Simulation summary

compound, symmetry, case, method, result
I3 In4 Sb3, No. 10, under biaxial strain of -1.5% in the (001) plane, r2SCAN meta-GGA, N(E_F) 0.283 states/eV per atom
Hf1 N2 V1, No. 164, -, DFT (PBE), N(E_F) 0.457 states/eV per atom; mean Fermi velocity ⟨v_F⟩ 3.281 10⁵ m/s; spin polarisation near the Fermi level 16.51 %; highest spin moment of any atom 0.963 Bohr magnetons